Simulation summary

Formula & System & Method & Remark & ETS relative to the gas-phase reactant [eV] \\
\hline
CH₃CH₂OH* → CH₃CHOH* + H* on Ru(0001) at a MeCp precoverage of 1.9 nm⁻² & A = 1.59 nm² & RPBE//rev-vdW-DF2 & any barrier to entering the layer is left out & 1.18 \\
CH₃CH₂I* → CH₃CHI* + H* on Mo(110) precovered with 4.5 N(CH₃)₂/nm² & A = 1.12 nm² & r²SCAN+rVV10//rev-vdW-DF2 & the same calculation in rev-vdW-DF2 missed its lab check on clean surfaces' barriers; the layer rearranges into a higher form than its reference, and a lower one may exist; a reactant or product has no intact minimum; further bonds break past the saddle & 1.16 \\
the reaction CH3CH2I* → CH2CH2I* + H* on Rh(111) precovered with 3.0 CH2CHCH2 per nm² & 1.01 nm² cell & optB88-vdW//rev-vdW-DF2 & the same calculation in rev-vdW-DF2 missed its lab check on clean surfaces' barriers; any barrier to entering the layer is left out & 0.15 \\
reaction Ir(EtCp)(cod)* → Ir(cyclo[C(CHCH3)CHCHCHCH])(cod)* + H* on Ir(211) precovered with 7.7 O per nm² & 1.82 nm² cell, cod: 1,5-cyclooctadiene & rev-vdW-DF2 & this method missed its lab check on clean surfaces' barriers; any barrier to entering the layer is left out & -1.05 \\